DFT results

At the r2SCAN+rVV10 level, CoPt3Se8 in P-3m1 shows an average volume per atom of 19.9 Å3/atom.